First-principles data

Na2MnS2 [Ibam]; r²SCAN; formation energy from the elements -1.27 eV per atom
Ca1 Ga1 Zn1 [P63/mmc, #194]; r²SCAN; calculated bandgap 0.00 eV
As1 Rb1 Zn1 [P63/mmc, #194], temperature: 300, doping: 20; r2SCAN with spin-orbit coupling; transport effective mass of electrons for n = 10²⁰ cm⁻³ at room temperature 0.23 m_e; (S²σ)_max for electron doping (CRTA, τ = 10 fs, T = 300 K) 1.5 μW/(cm K²); n-type PF_max (best axis, 300 K, τ = 10 fs) 1.9 μW/(cm K²); conductivity effective mass at a hole concentration of 10²⁰ cm⁻³ and 300 K 0.49 m_e; (S²σ)_max for hole doping (CRTA, τ = 10 fs, T = 300 K) 5.2 μW/(cm K²); best-axis power factor S²σ at optimal hole doping at room temperature for a relaxation time of 10 fs 7.7 μW/(cm K²)
Al1 Ni1 Sc1 [P4122, #91]; r²SCAN; magnetic moment 0.00 μB/atom
F4 Pb1 [P62, #171]; r²SCAN; ρ 7.44 g/cc; signed distance to the hull of all other phases (positive above) 34 meV per atom; cohesive energy E_c 3.29 eV per atom; vs measured: F4 Pb1 (I4/mmm): density 6.7 g/cm³, cohesive energy 3.02 eV per atom (heats of formation)
F3 Lu1 [Pm-3m, #221]; r²SCAN; magnetic moment 0.00 μB/atom
Cr2 F12 Zn1 [R-3, #148]; r2SCAN+U; energy cost of F2 loss 0.96 eV per molecule; mass of F2 liberated in step 1 per unit mass of starting material 4.8 %
ZnBe2MoN4 [Pc]; r2SCAN+rVV10; atomic volume 9.8 Å3/atom